Compound, Symmetry, Case, Method, Remark, Result, measured
Sc2CS, R3m, ε_biax = -1% in the (0001) plane, PBEsol, without LO-TO splitting, highest phonon wavenumber at q = 0 (without LO–TO splitting) 551 cm-1, -
Sc2CrN3, C2/m, -, r2SCAN, -, orientationally averaged effective hole mass (harmonic average) 0.664 m_0; Hill-averaged shear modulus GH 174.5 GPa; polycrystalline Young's modulus (Hill) 414.7 GPa; largest local spin magnetic moment μ_spin 2.557 μB; VRH Poisson's ratio 0.188; polycrystalline longitudinal sound velocity 9.707 km s⁻¹, -
ZrAuIn, Cmcm, -, PET-OMAD-S (machine-learned potential), without LO-TO splitting, highest phonon wavenumber at q = 0 (without LO–TO splitting) 191 cm-1, -
rhombohedral S, -, at p = 2 GPa, HSE06+D3, -, a 10.50 angstrom; lattice parameter c 4.087 angstrom; density ρ 2.456 g/cm³; mean distance to the closest neighbouring atom 2.040 angstrom; d_min(S–first shell) 2.040 angstrom; d_max from S to its first coordination shell 2.040 angstrom, "S (epsilon rhombohedral (S6 rings), R-3) at ambient pressure: density = 2.14 g/cm³; S (rhombohedral, R-3) at ambient pressure: a = 10.9, c = 4.27 Å"
CaGeF6, R-3, -, r2SCAN, -, calculated band gap Eg 7.5 eV, -
GaAlNP, P1, +0.75% uniaxial deformation along [100], HSE06, -, E(ε) − E(0) 0.420 meV per atom; stress along the uniaxial loading direction (positive for tension) 1.285 GPa, -
Mg2CuPd, P4/mmm, -, PET-OMAD-S (machine-learned potential), -, minimum optical phonon frequency ω_min at the Γ point (imaginary modes negative) 47.16 cm-1, -
Hf2TiGeC4, P3m1, -, r2SCAN, doubtful, c-axis lattice thermal conductivity at 300 K 11.80 W/m-K, -